Calculated properties

formula; method; remark; largest interstitial site radius, taken to the nearest atomic centre rather than the atom's surface [Å]
Σ7 (0001) twist grain boundary in hcp Ti; r²SCAN; r2SCAN puts another bulk phase lower; 2.08